DFT results

Q: What does HSE06 give for Sn on In's site next to a vacancy of Ga in InGaZnO4 in P2/m (with its cations ordered, in its lowest form at each charge) (remark: not checked against measurements)?
A: The formation enthalpy change ΔHf of the defect (q = -2, EF = E_VBM) at -1.5% hydrostatic volumetric strain is 26 meV, the formation enthalpy change ΔHf of the defect (q = -2, EF = E_VBM) at +1.5% hydrostatic volumetric strain is -62 meV, the ΔE_form (-2% biaxial strain, (001) plane, q = -2, EF at VBM) is 265 meV, the ΔE_form (+2% biaxial strain, (001) plane, q = -2, EF at VBM) is -357 meV, the strain-induced shift in formation energy for charge state q = -2 with EF at the valence band maximum, uniaxial stress along [100], ε = -1% is 15 meV and the strain-induced shift in formation energy for charge state q = -2 with EF at the valence band maximum, uniaxial stress along [100], ε = +1% is -22 meV.

Q: What does PBE0-D3(BJ) give for the gas-phase reaction LaPh3 → LaPh2 + Ph (remark: not checked against measurements)?
A: The bond dissociation enthalpy (BDE) at 298 K is 311.7 kJ/mol and the ΔS(298 K, 1 bar) for the reaction is 167 J/(mol K).

Task: estimate the TASK on r²SCAN geometries result for InAs (F-43m) with Cd on 3.7% of the In sites (6.6×10²⁰ cm⁻³) (periodic array of neutral dopants, at the undoped r2SCAN+rVV10 lattice, no spin-orbit coupling) (remark: not checked against measurements).
Answer: rms hole–impurity matrix element times supercell volume at momentum transfer 0.60 Å⁻¹, 0.28 eV from the band edge 17 eV Å³

Task: estimate the r2SCAN result for a Zn atom (bonded to 5 O; 3.86 Å from the defect) at an O vacancy (charge +2; the missing O was bonded to 4 Zn; nearest metals Zn at 2.2 Å, Zn at 2.3 Å, Zn at 2.5 Å, Zn at 2.6 Å and Zn at 2.7 Å) in amorphous In-Ga-Zn oxide (In:Ga:Zn = 1:3:6) (remark: not checked against measurements; a learned potential made the glass; without the cell's charged background, about 0.2 eV higher per unit of positive charge; with the core hole its sign may differ).
Answer: initial-state Zn 1s core-level shift (CLS) from the mean Zn binding energy in the defect-free film 0.17 eV and initial-state zinc 1s core-electron binding energy minus that of the same atom without the defect 0.18 eV

Q: What does PBEsol + Boltzmann transport with a constant mean free path give for orthorhombic PtLuSi in Pnma (r²SCAN geometry, b < a < c setting) (remark: the same calculation in r2SCAN missed its lab check; so anisotropic that a polycrystal's value can lie far from the mean)?
A: The Hall carrier concentration nH at 295 K (from the magnitude of the mean RH) is 2.69 ×10²² cm⁻³ and the μH(295 K) per nm of mean free path is 1.41 cm² V⁻¹ s⁻¹.

Q: What does r²SCAN on PBEsol geometries give for the amorphous phase of Co35Al65 (melt-and-quench method) (remark: a learned potential made the glass)?
A: The N(EF) is 0.46 states/(eV atom).

Q: What does r²SCAN+rVV10 on rev-vdW-DF2 geometries give for an ordered monolayer of the phosphonic acid C6H7O3P (R-PO(OH)2 → RPO3* + H2, R = phenyl) on Mo(110) (clean surface) (2-molecule cell, 4.77 molecules/nm²) (remark: this kind of calculation missed its lab check; such changes were mostly too negative)?
A: The change in work function after coating (Δφ) is -2.20 eV.

Task: estimate the r²SCAN+rVV10//rev-vdW-DF2 result for H2O* → OH* + H* on O-precovered Al/Ni-terminated NiAl(110) (10.7 O/nm²) (cell cross-section 0.94 nm^2) (remark: the same calculation in rev-vdW-DF2 missed its lab check on clean surfaces' barriers; the surface itself rearranges; an adsorbed state may be short-lived; the barrier may be too high, as the path starts above the reactants' lowest state).
Answer: activation energy of the reverse reaction from the separately adsorbed products 1.45 eV

Task: estimate the PBEsol on r²SCAN+rVV10 geometries result for bulk wurtzite GaN (stress-free) (remark: not checked against measurements).
Answer: optical permittivity normal to (0001) 5.9

Task: estimate the PBE0-D3(BJ)/SMD//B3LYP-D4 result for the aqueous cleavage of the Ge-Ge bond of Ge(GeH3)(OH)2-GeH3 (a cluster model of germanium) by water (helped by H3PO4) (3 further explicit waters, etchant at 1 mol/L, direct path with no adduct) (remark: this method missed its lab check; ωB97M-V's barriers for Ge and SiGe are far above those from measured etch rates).
Answer: Gibbs free energy barrier at 25 °C (largest rise from the reactants or any preceding minimum) 131.7 kJ/mol and common logarithm of the transition-state theory (TST) rate per bond per second in 1 molar etchant at 25 °C -10.3

Task: estimate the r²SCAN+rVV10 result for an isolated slab with 5 metal-atom layers built from bulk ferroelectric Pca21 ZrO2 in the (111) orientation (polar axis along c, 5 H2O adsorbed on each surface per 46 Å² cell) (remark: not checked against measurements).
Answer: average bond length of 3-fold coordinated O at the negative polar surface 2.12 Å, mean Bader charge qB of oxygen with 3 cation neighbours at the negatively polarised face -1.32 e, average bond length of 4-fold coordinated O at the negative polar surface 2.19 Å, mean Bader charge qB of oxygen with 4 cation neighbours at the negatively polarised face -1.35 e, ⟨d(M–OH)⟩ for OH bound to 1 cation on the P− face 2.07 Å and mean q_Bader of OH bound to 1 cation (P− surface) -0.67 e

Task: estimate the r²SCAN on HSE06 geometries result for N on O's site next to a vacancy of Ga in β-Ga2O3 in C2/m (charge +3, spin 1/2, on the Ga site with 4 O at a mean 1.84 Å and the O site with 3 Ga at a mean 1.91 Å, about Cs symmetry, nucleus: Ga with 4 O at 1.83 to 1.86 Å, 5.49 Å from the atom with the most spin) (remark: the isotropic part lacks core polarization; in a test radical the isotropic part was over 25% off the all-electron value).
Answer: gallium-69 contact hyperfine constant 13.0 MHz and ⁶⁹Ga anisotropic hyperfine parameter b (A∥ = a + 2b) 0.57 MHz

Task: estimate the r²SCAN+rVV10 result for adsorbed Sb cluster of size n = 6 on an isolated MoS2 monolayer with a 1/16 fraction of S vacancies in its top S plane (lowest-energy isomer identified, without surface reaction) (remark: this method missed its lab check; each separated part has a vacancy of its own).
Answer: energy gain per atom on clustering of isolated adatoms (positive if clustering is favorable) -0.57 eV, dissociation energy for loss of one atom as an isolated adatom -0.40 eV, binding energy relative to separate adsorbed clusters of 4 and 2 atoms (positive if bound) 0.79 eV and binding energy relative to separate adsorbed clusters of 3 and 3 atoms (positive if bound) 1.47 eV

Q: What does PBEsol on r²SCAN+rVV10 geometries give for a nitrogen vacancy point defect sitting on the 180° wall between polar domains, wall plane (11-20), in AlN with the wurtzite (B4) structure (armchair inversion domain boundary, defect charge state +3, one defect per 107 Å² of wall area, wall kept planar as it moves) (remark: not checked against measurements)?
A: The pristine-wall migration barrier for the same area of wall is 1.873 eV.

Q: What does r²SCAN+rVV10//rev-vdW-DF2 give for c-[CCCCHCH]* → CCHCHCC* on Ru(10-15) (remark: the same calculation in rev-vdW-DF2 missed its lab check)?
A: The reaction barrier measured from the adsorbed reactant is 0.20 eV.

Q: What does transition-state theory on optB88-vdW//r²SCAN+rVV10 give for the reaction HfCp(NMe2)3 → Hf(C5H5)(NMe2)2* + NMe2* (HfCp(NMe2)3 = (cyclopentadienyl)tris(dimethylamido)hafnium) at a full inhibitor layer of acetylacetone (enol) (bound by Hacac → C5H7O2* + ½ H2; 2.7 per nm²), less one molecule per cell, on bare (111) face of copper (in-plane cell area 1.48 nm², pressure of the gas 10 Pa) (remark: not checked against measurements; an unconfirmed saddle; the inhibitors move aside, over an unknown barrier; the product can fall back, so it assumes a further step that takes 1 s; with estimated vibrations)?
A: The log10 of net reaction events per site per second at 150 °C, disregarding competing reactions is -17.6, the log10 of net reaction events per site per second at 250 °C, disregarding competing reactions is -17.5 and the log10 of net reaction events per site per second at 350 °C, disregarding competing reactions is -17.4.